Calculated properties

* SiH3N(CH3)2* scission to SiH2N(CH3)2* + H* on Si-terminated CoSi2 (111) precovered by 3.4 C5H4Et (EtCp) nm⁻², 1.49 nm² cell: optB88-vdW//rev-vdW-DF2 (remark: the same calculation in rev-vdW-DF2 missed its lab check on clean surfaces' barriers; the layer has a lower arrangement that the search missed; the barrier may be too high, as the path starts above the reactants' lowest state) Ea from the adsorbed reactant 1.85 eV, transition-state energy relative to the gas-phase reactant 1.29 eV
* reaction Ni(tmeda)* → Ni(CH3N(CH3)CH2CHN(CH3)CH3)* + H* on Al-terminated NiAl(100), tmeda: tetramethylethylenediamine: RPBE//rev-vdW-DF2 (remark: the barrier may be too low, as DFT didn't follow the whole path) Ea from the adsorbed reactant 1.09 eV